{"compound": "Sr2Mg2Au2SiGe3", "space_group": "C2", "method": "DFT-r2SCAN", "mean Si–neighbor distance (5 nearest neighbors) [angstrom]": 2.582, "mean Ge–neighbor distance (5 nearest neighbors) [angstrom]": 2.664}